First-principles data

HISS run on stack of HfO2/SiO2 on Si(001) (model 2), interface 2, the first interface of SiO2 with HfO2 (remark: one small model of the interface; the same calculation in HSE06 missed its lab check) finished: valence band discontinuity, Ev of amorphous SiO2 minus Ev of amorphous HfO2 = -0.62 eV, conduction band offset, EC(a-HfO2) − EC(a-SiO2) = -1.56 eV